First-principles data

compound	space group	theory	shear modulus [GPa]	Young's modulus [GPa]
HfNiAl	P-62m	r2SCAN	79	203
CuMgP₂O₇	P1̄, no. 2	r²SCAN+U	64	163
beta-magnesium molybdate	C2/m, no. 12	r²SCAN+U	34	91
Fe2Ge	P-3m1	r2SCAN	29	83
Gd2CuO4	I4/mmm	r²SCAN+U	70	182
CaScSb	P4/nmm	r2SCAN	35	86
RbCu2Br3	Cmcm	r²SCAN+rVV10	9	23
FeAl₆Si₂	P6̄2m, no. 189	r2SCAN	65	162